Computed values

Formula	System	Functional	Remark	Result
adsorbed SiCl₄ on bare Ag(111)	adsorbed without dissociation, 0.87/nm²	vdW-DF2	the same calculation in r2SCAN+rVV10 missed its lab check; at best metastable, as a reacted form is lower in r2SCAN+rVV10	adsorption energy (negative if bound) -0.35 eV
SiClF3 adsorbed on Si-terminated Mo3Si(110)	-	optB88-vdW//rev-vdW-DF2	the same calculation in rev-vdW-DF2 missed its lab check	adsorption energy (negative if bound) -0.37 eV; formation energy (against HF(g), SiH4(g), HCl(g) and H2(g)) -5.19 eV
Si(100)-(2×1) with one OH and one H on each dimer (OH all on the same side of the row) and adsorbed CH₃F	adsorbed without dissociation, 0.85/nm²	RPBE-D3//r2SCAN+rVV10	not checked against measurements	adsorption energy (negative if bound) -0.27 eV
CH3 adsorbed on Al-terminated RuAl(100) precovered with 7.4 CH3 per nm²	supercell area of 1.07 nm²	optB88-vdW//rev-vdW-DF2	the same calculation in rev-vdW-DF2 missed its lab check on clean surfaces; the layer rearranges into a higher form than its reference, and a lower one may exist	adsorption energy (negative if bound) -1.51 eV; change in adsorption energy from the clean surface (positive if weaker) 0.88 eV
HCl(ads) on surface-fluorinated monoclinic-phase HfO₂(-111) with 18.3 F per 100 Å²	adsorbed without dissociation, 0.76/nm²	RPA+rSE@PBEsol//r2SCAN+rVV10	not checked against measurements; the surface is metastable, as it has a lower form; a bond of the surface opens	adsorption energy (negative if bound) -0.36 eV
AlF/Ru(0001)	-	RPBE//rev-vdW-DF2	the same calculation in rev-vdW-DF2 missed its lab check	adsorption energy (negative if bound) -2.54 eV; formation energy (against Al(s), HF(g) and H2(g)) -2.48 eV
SiCl4 adsorbed on fluorinated rutile TiO2(110), with 5.2 terminal F and 5.2 bridging F per nm²	coverage 0.87 per nm², intact	RPBE-D3//r2SCAN+rVV10	not checked against measurements; depends on the slab's thickness; the surface is metastable, as it has a lower form	adsorption energy (negative if bound) -0.36 eV
O2 adsorbed on bare cubic TaN(100), distorted	coverage 0.65 per nm², intact	RPBE	the same calculation in r2SCAN+rVV10 missed its lab check; the thin slab distorts; the surface is metastable, as it has a lower form; at best metastable, as a reacted form is lower in r2SCAN+rVV10	adsorption energy (negative if bound) -3.27 eV
RuCp2 adsorbed on bare α-Al2O3(0001)	adsorbed without dissociation, 0.73/nm²	RPA+rSE@PBEsol//r2SCAN+rVV10	not checked against measurements	adsorption energy (negative if bound) -1.27 eV
AlH(CH3)2 adsorbed on Al-terminated θ-CuAl2(001) precovered with 15.7 Al per nm²	supercell area of 1.46 nm²	rev-vdW-DF2	this method missed its lab check on clean surfaces	adsorption energy (negative if bound) -1.39 eV; change in adsorption energy from the clean surface (positive if weaker) 0.15 eV
InCl₃ on amorphous InGaZnO₄ with 6.9 OH/nm²	adsorbed without dissociation, 0.86/nm²	ωB97M-V//r2SCAN+rVV10	not checked against measurements; partly dissociated, with a bond stretched by over 18%; one small patch, and a learned potential made the glass; counts from the monomer, though the vapour can be largely dimers; the surface is metastable, as it has a lower form; a bond of the surface opens	adsorption energy (negative if bound) -2.87 eV
CH3OH adsorbed on Ni/Si-terminated NiSi(111)	-	rev-vdW-DF2	this method missed its lab check	adsorption energy (negative if bound) -0.84 eV; formation energy (against CH4(g), H2O(g) and H2(g)) 0.33 eV
N₂H₄ adsorbed on the clean C54 TiSi₂(001) surface	adsorbed without dissociation, 0.64/nm²	rev-vdW-DF2	not checked against measurements; the thin slab distorts; the surface is metastable, as it has a lower form	adsorption energy (negative if bound) -1.39 eV
SiMe3(NMe2) adsorbed on TiN(111), with a full layer of O in the places of the next N, and H on one O in three	adsorbed without dissociation, 1.08/nm²	rev-vdW-DF2	not checked against measurements; an idealized termination	adsorption energy (negative if bound) -1.12 eV
surface-bound Si(CH₃)₃(OC(CH₃)(CHC(CH₃)(O))) on Ir(111)	-	r2SCAN+rVV10//rev-vdW-DF2	the same calculation in rev-vdW-DF2 missed its lab check	adsorption energy (negative if bound) -2.77 eV; formation energy (against CH4(g), H2O(g), SiH4(g) and H2(g)) 3.67 eV
Ti(OiPr)4 adsorbed on bare InP(110)	adsorbed without dissociation, 0.51/nm²	HSE06-D3//r2SCAN+rVV10	the same calculation in r2SCAN+rVV10 missed its lab check	adsorption energy (negative if bound) -2.13 eV
AlCl3 adsorbed on amorphous SiO2 with 2.1 OSiMe3 and 2.1 OH per nm²	coverage 0.69 per nm², intact	HSE06-D3//r2SCAN+rVV10	not checked against measurements; distant slab atoms move, so it may depend on the cell's size; one small patch, and a learned potential made the glass; counts from the monomer, though the vapour can be largely dimers; the surface is metastable, as it has a lower form	adsorption energy (negative if bound) -1.77 eV
RuCp2 adsorbed on bare Ge(100), with buckled dimers (p(2×2))	adsorbed without dissociation, 0.78/nm²	rev-vdW-DF2//r2SCAN+rVV10	the same calculation in r2SCAN+rVV10 missed its lab check; partly dissociated, with a bond stretched by over 18%	adsorption energy (negative if bound) -0.92 eV
SiH₂F₂ adsorbed on Si-terminated PtSi(011) (axes b < a < c)	-	rev-vdW-DF2	this method missed its lab check	adsorption energy (negative if bound) -0.24 eV; formation energy (against HF(g), SiH4(g) and H2(g)) -2.71 eV
BF₃ adsorbate on 4H-SiC(0001) with a complete Si–OH termination layer	adsorbed without dissociation, 1.02/nm²	ωB97M-V//r2SCAN+rVV10	not checked against measurements; an idealized termination	adsorption energy (negative if bound) -0.47 eV
SiH₃OC(CH₃)(CHC(CH₃)(O)) adsorbed on the Ni (111) facet	-	r2SCAN+rVV10//rev-vdW-DF2	the same calculation in rev-vdW-DF2 missed its lab check; a lower, chelated state may have been missed; some starts fell apart, so it may be short-lived	adsorption energy (negative if bound) -0.98 eV; formation energy (against CH4(g), H2O(g), SiH4(g) and H2(g)) 4.85 eV
F* on clean TaC(100)	coverage of 0.78 nm⁻²	vdW-DF2	the same calculation in r2SCAN+rVV10 missed its lab check	adsorption energy (negative if bound) -5.41 eV; adsorption energy (against half a free F2 molecule) -4.49 eV
Ru(EtCp)2 adsorbed on amorphous Si3N4 with 4.3 NH2 and 4.3 NH per nm²	adsorbed without dissociation, 0.86/nm²	RPBE-D3//r2SCAN+rVV10	not checked against measurements; one small patch, and a learned potential made the glass; the surface is metastable, as it has a lower form	adsorption energy (negative if bound) -0.97 eV
acetic acid adsorbed on bare W(110)	coverage 0.88 per nm², intact	r2SCAN+rVV10	this method missed its lab check; at best metastable, as a reacted form is lower in r2SCAN+rVV10	adsorption energy (negative if bound) -2.12 eV